DFT results

CH2CNC(ads) on CN-precovered Ru(0001) with a CN areal density of 3.9 × 10^14 cm⁻² (1.02 nm² cell) was studied in rev-vdW-DF2 (remark: the layer rearranges into a higher form than its reference, and a lower one may exist), where its net Bader charge on the adsorbate equals -0.76 e, its work function change on adsorption equals -0.04 eV and its highest harmonic wavenumber of the adsorbate equals 3075 cm-1.